Relaxed structures from a DFT study of interstitial H near the interface of Al2O3 on In-terminated InP(001)

They can include metastable forms and reference structures, such as a clean host or a free molecule. Learned potentials proposed many of the starting structures, and made any amorphous part.

A periodic cell (Al116H5In112O196P96, charge +1), relaxed in HSE06:
525
Lattice="11.8136 11.8136 0 -11.8136 11.8136 0 0.3338 0.4991 31.6408" pbc="T T T"
In -5.393 5.689 0.017
In -5.378 17.556 0.016
O -3.992 10.775 0.113
O 7.875 10.81 0.092
In -11.312 11.95 0.075
In 0.535 11.908 0.101
In -2.838 3.059 0.163
In 2.731 3.341 0.226
In -0.312 6.288 0.155
In 2.702 15.15 0.243
In -0.339 18.126 0.154
In 6.081 11.83 0.435
In -5.825 11.727 0.485
In -2.908 9.183 0.889
In 8.929 9.227 0.903
In -8.923 9.061 0.977
In 2.966 9.073 0.998
H -2.337 15.775 1.282
P 4.501 4.786 1.542
P -4.416 13.558 1.594
P 4.499 16.547 1.568
P -1.526 4.65 1.699
P 7.412 13.579 1.71
P 1.54 1.723 1.813
P 1.365 7.414 1.834
P -4.51 7.458 1.78
P 7.331 7.491 1.795
P -1.178 10.736 1.823
P 1.537 13.523 1.834
P 10.634 10.775 1.868
P -1.411 16.62 1.937
P 1.33 19.211 1.86
P -7.326 10.571 2.093
P 4.56 10.633 2.054
In -2.83 12.113 3.141
In -5.918 15.116 3.083
In 0.005 3.2 3.189
In 3.052 6.085 3.234
In 8.965 12.121 3.22
In 5.894 15.072 3.156
In 3.06 17.883 3.231
In -2.963 6.081 3.264
In 0.052 9.098 3.31
In 0.055 14.972 3.284
In 0.042 20.942 3.333
In -5.835 8.958 3.388
In 5.983 8.997 3.386
In 2.983 12.139 3.392
In -8.857 12.162 3.394
In -2.981 18.008 3.386
P -4.436 4.635 4.742
P 1.541 4.624 4.689
P -1.453 7.584 4.712
P -4.308 10.583 4.65
P 7.501 10.578 4.705
P -7.25 13.607 4.707
P -1.473 13.562 4.749
P -4.445 16.445 4.735
P 1.563 16.446 4.732
P -1.444 1.779 4.753
P -7.398 7.573 4.799
P 4.422 7.589 4.788
P -10.264 10.574 4.805
P 1.544 10.559 4.787
P 4.533 13.592 4.758
P -1.434 19.458 4.794
In 0.027 0.263 6.208
In -2.933 3.204 6.235
In 3.019 3.194 6.204
In -5.868 6.117 6.241
In 0.07 6.127 6.171
In 5.933 6.122 6.236
In -2.89 9.099 6.188
In -5.808 12.046 6.154
In 5.995 12.045 6.188
In 0.022 12.052 6.2
In -2.939 15.016 6.232
In 3.018 15.003 6.249
In 0.078 17.948 6.203
In -8.809 9.106 6.278
In 2.999 9.102 6.274
In 8.919 9.131 6.256
P 1.539 1.718 7.675
P -1.42 4.678 7.674
P 4.465 4.658 7.709
P -4.382 7.635 7.668
P 1.51 7.606 7.694
P 7.423 7.625 7.682
P -7.295 10.599 7.674
P -1.434 10.567 7.682
P 4.504 10.589 7.69
P 10.394 10.599 7.713
P -4.382 13.511 7.697
P 1.517 13.518 7.682
P 7.435 13.517 7.709
P -1.426 16.486 7.675
P 4.477 16.475 7.726
P 1.521 19.429 7.712
In -2.892 6.163 9.145
In 0.053 3.193 9.152
In 2.995 6.14 9.17
In -5.85 9.103 9.162
In 0.034 9.091 9.161
In 5.955 9.097 9.173
In -2.897 12.041 9.17
In 3.001 12.05 9.162
In -8.801 12.055 9.153
In 8.916 12.057 9.191
In -5.858 14.999 9.168
In 0.043 15 9.159
In 5.961 15 9.182
In -2.895 17.972 9.151
In 3.003 17.956 9.181
In 0.04 20.914 9.174
P -1.406 1.716 10.649
P -4.365 4.688 10.625
P 1.505 4.685 10.639
P -7.315 7.607 10.639
P -1.423 7.614 10.65
P 4.489 7.598 10.64
P -10.297 10.588 10.63
P -4.373 10.566 10.644
P 1.503 10.579 10.628
P 7.437 10.565 10.647
P -7.339 13.534 10.639
P -1.417 13.517 10.643
P 4.468 13.532 10.641
P -4.371 16.494 10.622
P 1.502 16.497 10.637
P -1.423 19.427 10.649
In -2.879 3.221 12.092
In 2.986 3.208 12.09
In -5.826 6.149 12.137
In 0.045 6.144 12.15
In 5.985 6.144 12.136
In -2.908 9.078 12.118
In 2.963 9.063 12.061
In 8.905 9.078 12.118
In 0.042 12.04 12.15
In 11.863 12.044 12.15
In -5.833 12.076 12.098
In 5.976 12.075 12.1
In -2.884 15.027 12.089
In 2.982 15.021 12.091
In 0.045 17.957 12.15
In 2.971 20.881 12.063
P -7.35 10.548 13.473
P 4.458 10.545 13.47
P 1.503 1.777 13.588
P -1.416 4.65 13.628
P 4.484 4.651 13.576
P -4.322 7.587 13.641
P 1.515 7.639 13.622
P 7.49 7.584 13.638
P -1.467 10.554 13.61
P 10.35 10.555 13.606
P -4.356 13.579 13.56
P 1.496 13.59 13.587
P 7.457 13.58 13.556
P -1.42 16.461 13.624
P 4.481 16.468 13.572
P 1.517 19.454 13.618
In -8.781 12.059 14.911
In 3.028 12.059 14.908
In 3.002 6.113 15.037
In -5.833 9.168 14.96
In 5.979 9.167 14.956
In 8.905 12.103 15.05
In 2.999 17.927 15.038
In -0.048 9.037 15.109
In -2.909 12.103 15.055
In -5.87 14.989 15.065
In 5.94 14.99 15.06
In -0.046 20.852 15.108
In 0.027 3.195 15.162
In -2.86 6.079 15.165
In 0.021 15.01 15.162
In -2.86 17.891 15.165
P 4.601 7.583 16.43
P 1.402 10.745 16.372
P -7.17 13.282 16.449
P 4.637 13.285 16.444
P 4.601 19.396 16.43
P 1.406 22.558 16.372
P -4.547 10.769 16.461
P 7.266 10.769 16.454
P 1.566 4.689 16.584
P -1.426 13.468 16.637
P 10.392 13.465 16.631
P -4.389 16.391 16.63
P 7.423 16.391 16.625
P 1.558 16.507 16.586
P -1.321 7.454 16.726
P -1.321 19.269 16.725
In 2.953 9.108 17.433
In 2.956 20.922 17.437
In -3.013 9.11 17.523
In 8.797 9.11 17.521
In -8.77 14.739 17.656
In 3.032 14.738 17.652
In -5.505 6.427 17.953
In 6.307 6.429 17.957
In 8.817 14.786 18.147
In 0.303 0.447 18.157
In 0.3 12.26 18.16
In -3.002 14.784 18.158
In 0.473 6.153 18.443
O 1.483 7.938 18.355
O 1.484 19.757 18.359
In -5.78 12.151 18.46
In 6.032 12.152 18.452
In 0.473 17.972 18.453
O -4.531 8.1 18.585
O 7.28 8.102 18.587
O 1.491 2.027 18.77
O 1.484 13.842 18.777
O 7.748 13.209 19.14
O -4.07 13.21 19.159
O -7.395 15.108 19.163
O 4.404 15.117 19.157
H -2.234 4.028 19.281
O -9.128 10.121 19.301
O 2.678 10.121 19.297
O -3.203 10.215 19.347
O 8.613 10.217 19.342
H -2.243 15.834 19.299
O 3.338 5.957 19.67
Al 1.302 8.985 19.739
O 3.332 17.782 19.677
Al 1.307 20.804 19.744
O -6.186 10.244 19.807
O 5.625 10.245 19.803
O -7.501 12.477 19.77
O 4.304 12.479 19.752
O 0.66 4.582 19.898
Al -4.691 9.278 19.906
Al 7.123 9.282 19.908
O 0.655 16.398 19.906
Al 4.563 4.799 20.004
O -0.399 9.339 19.998
Al 4.555 16.621 19.999
O -5.78 17.622 19.955
O 6.027 17.627 19.953
O -0.393 21.156 20.004
O -0.325 11.787 20.074
O 11.499 11.786 20.071
Al 1.091 2.907 20.231
Al 1.087 14.724 20.239
Al -1.739 10.637 20.318
Al 10.079 10.64 20.314
Al -7.848 10.826 20.323
Al 3.961 10.83 20.313
O -0.12 6.931 20.614
O -0.118 18.747 20.618
Al 4.346 14.031 20.74
Al -7.462 14.027 20.754
O -0.43 2.452 21.008
Al -3.889 13.224 20.971
Al 7.926 13.223 20.951
O -0.433 14.268 21.023
Al 3.038 6.778 21.138
O 2.24 8.307 21.091
O 6.215 13.984 21.122
Al 3.04 18.599 21.148
O 2.239 20.126 21.1
O 2.562 2.91 21.223
O -5.595 13.98 21.153
O 2.559 14.73 21.228
O 9.491 12.25 21.326
O -2.327 12.251 21.343
Al 0.393 5.479 21.382
O -4.692 8.216 21.373
O 7.12 8.214 21.374
Al 0.394 17.298 21.39
Al -5.655 6.698 21.524
Al 6.158 6.695 21.523
Al -0.877 8.323 21.488
Al -0.872 20.141 21.493
O -2.275 9.526 21.598
O -7.1 15.809 21.593
O 4.711 15.815 21.586
O -2.278 21.336 21.588
O -3.317 14.86 21.713
O 8.497 14.86 21.691
Al -0.48 12.588 21.776
Al 11.341 12.59 21.777
O -8.661 10.635 21.984
O 3.146 10.638 21.975
Al -1.592 3.235 22.129
O 2.057 5.624 22.13
O 4.495 6.876 22.126
O 7.267 11.955 22.14
Al -1.592 15.059 22.142
Al -5.151 15.472 22.14
Al 6.658 15.474 22.118
O 2.059 17.444 22.136
O 4.499 18.701 22.135
O -4.541 11.962 22.176
O 4.238 12.971 22.339
O -0.938 4.871 22.393
O -7.57 12.972 22.364
O -0.938 16.693 22.401
O -10.61 12.699 22.548
O 1.196 12.702 22.544
O 6.878 17.24 22.542
Al 3.016 4.052 22.583
O -1.992 7.372 22.622
Al 2.13 9.241 22.61
Al 3.025 15.875 22.585
O -4.939 17.24 22.55
O -1.985 19.19 22.628
Al 2.128 21.056 22.621
Al -3.38 8.556 22.668
Al 8.436 8.554 22.664
O 0.311 9.04 22.666
O 0.31 20.851 22.68
Al -5.896 12.883 22.839
Al 5.913 12.878 22.806
Al -2.901 11.518 23.023
Al 8.915 11.515 22.999
Al -8.996 12.116 22.999
Al 2.816 12.123 22.987
O 10.811 11.45 23.19
O -1.006 11.458 23.207
O -0.887 2.294 23.455
O -0.897 14.125 23.477
Al -1.625 6.005 23.633
O -5.343 14.482 23.603
O 6.456 14.479 23.566
Al -1.617 17.83 23.648
O 1.563 3.698 23.755
O 2.857 8.087 23.766
O -3.314 9.97 23.85
O 8.508 9.973 23.838
O 1.57 15.521 23.761
O 2.855 19.903 23.781
Al 0.973 2.018 23.949
O 4.095 4.722 23.87
Al 0.974 13.843 23.938
O 4.101 16.55 23.872
Al 3.773 6.538 23.954
O -4.252 7.699 24.017
O 7.572 7.7 24.021
Al -0.076 10.206 23.956
Al 3.784 18.364 23.964
Al -0.077 22.026 23.967
Al -4.635 6.006 24.238
O 1.748 10.309 24.224
O -3.039 12.905 24.213
O 8.775 12.913 24.157
Al -4.658 17.831 24.245
O 1.752 22.129 24.228
O -2.939 5.19 24.448
O 2.743 13.019 24.542
O -2.936 17.005 24.453
O -0.16 6.349 24.587
O -5.713 12.25 24.63
O 6.093 12.246 24.587
O -9.071 13.009 24.554
O -0.139 18.159 24.593
Al 1.117 5.088 24.836
O 5.283 6.829 24.828
Al -4.54 13.548 24.844
Al 7.274 13.545 24.792
Al 1.148 16.911 24.853
O 5.27 18.647 24.867
Al -1.577 13.454 25.127
Al 10.227 13.455 25.106
Al 2.359 8.943 25.229
Al 2.366 20.771 25.242
O 2.544 5.949 25.349
Al -3.686 8.949 25.28
Al 8.144 8.961 25.271
O 0.199 1.421 25.416
O -0.859 9.554 25.39
O 0.204 13.231 25.404
Al -6.831 16.342 25.375
Al 4.985 16.373 25.39
O -5.089 16.559 25.415
O 6.726 16.575 25.416
O 2.575 17.761 25.386
O -0.848 21.379 25.41
O -5.494 9.568 25.607
O 6.329 9.575 25.573
O -2.394 19.406 25.738
O -2.42 7.592 25.764
Al -3.362 4.131 25.905
Al -0.499 7.751 25.863
Al -3.355 15.952 25.89
Al -0.479 19.576 25.862
O -1.667 3.321 25.983
Al 5.38 8.165 26.007
Al 3.668 13.208 26.049
O -1.665 15.124 26.022
Al -6.445 8.157 26.056
Al -5.763 11.241 26.095
Al 6.047 11.248 26.061
Al -8.169 13.191 26.068
O -7.252 14.762 26.132
O 4.567 14.782 26.134
O 7.769 14.308 26.239
O 3.696 8.716 26.338
O -4.033 14.316 26.307
O 0.978 4.283 26.427
O 1.201 8.314 26.373
O 1.014 16.092 26.438
O 1.212 20.121 26.378
O 3.693 20.563 26.362
O 9.687 12.281 26.497
O -2.124 12.285 26.567
O 4.537 11.818 26.747
O -7.266 11.827 26.784
O -3.259 9.734 26.878
O 8.558 9.718 26.881
Al -1.573 10.494 26.852
Al 10.234 10.521 26.879
Al 0.705 0.975 27
O 4.424 5.327 26.968
Al 0.763 12.759 26.956
O 4.462 17.139 27.018
Al 2.554 5.084 27.099
Al 2.587 16.903 27.139
Al -0.449 3.594 27.238
O -0.761 6.534 27.197
Al -2.525 6.644 27.241
O 6.501 7.458 27.231
O 0.236 11.156 27.208
Al -0.393 15.375 27.227
O -0.749 18.346 27.192
Al -2.504 18.473 27.216
O 0.204 22.989 27.249
O -5.29 7.466 27.263
O -9.464 13.233 27.314
O 2.376 13.25 27.299
O -3.212 5.053 27.446
O 6.9 12.089 27.415
O -3.221 16.884 27.422
O -4.904 12.085 27.464
Al -3.44 13.114 27.637
Al 8.386 13.107 27.59
Al 2.575 8.072 27.726
Al 2.562 19.9 27.745
Al -7.086 15.471 27.875
Al 4.772 15.456 27.894
O -0.309 2.002 28.049
O -0.265 13.77 28.013
O 1.898 6.42 28.08
O 1.892 18.235 28.114
Al 5.459 6.362 28.241
Al -4.161 8.87 28.248
Al 7.623 8.862 28.233
O 2.997 3.795 28.337
Al 5.521 18.139 28.273
O -1.01 9.405 28.366
O 3.03 15.604 28.364
O -1.027 21.234 28.421
Al 0.25 6.137 28.545
Al 5.352 12.175 28.535
O 4.125 19.369 28.539
O 4.109 7.556 28.555
O 6.066 9.691 28.615
Al -6.473 12.206 28.561
O -6.979 13.919 28.641
O 4.848 13.892 28.638
O 6.122 16.438 28.644
O -5.776 16.497 28.627
Al 0.238 17.926 28.552
O -3.011 19.281 28.64
O -2.995 7.482 28.666
O -5.703 9.685 28.694
Al 0.434 10.295 28.703
O -0.17 4.439 28.814
O 2.019 9.504 28.836
O 8.534 14.495 28.752
O -0.178 16.216 28.806
Al 0.374 22.186 28.78
Al -8.799 13.748 28.939
Al 3.026 13.742 28.943
O -3.515 14.58 28.917
Al 7.848 16.066 28.914
Al -4.065 16.254 28.865
O 1.97 21.347 28.851
O 9.183 12.134 29.043
O -2.636 12.276 29.153
O 3.652 11.951 29.335
O -8.152 11.961 29.358
Al -1.007 12.898 29.371
Al 10.63 13.046 29.42
Al -6.662 8.547 29.579
Al 5.156 8.566 29.565
Al -1.798 8.403 29.655
O 8.448 9.539 29.736
O -3.286 9.597 29.707
Al -1.84 20.211 29.662
O -0.315 7.14 29.796
O -0.393 18.886 29.807
O 6.092 7.104 29.929
O 0.047 11.593 29.884
O -0.048 23.534 29.907
O -5.746 7.071 29.953
Al -8.817 10.508 29.964
Al 3.012 10.503 29.972
Al -3.822 11.215 29.991
Al 8.01 11.203 29.975
O 6.415 12.028 30.026
O -5.396 12.082 30.049
O 1.704 2.161 30.148
O 1.664 13.941 30.135
Al 0.535 3.5 30.172
Al 0.491 15.281 30.187
O -3.731 4.818 30.631
O -0.977 14.21 30.633
O -3.765 16.674 30.593
O -0.938 2.501 30.724
O -7.672 9.375 30.711
O 4.167 9.381 30.715
H -7.574 14.903 30.829
H 4.175 14.879 30.82
In -3.045 14.694 31.006
O 1.248 4.749 31.194
O 1.184 16.523 31.226
O -1.476 8.408 31.413
O -9.725 10.836 31.426
O -1.466 20.253 31.413
O 2.141 10.831 31.453
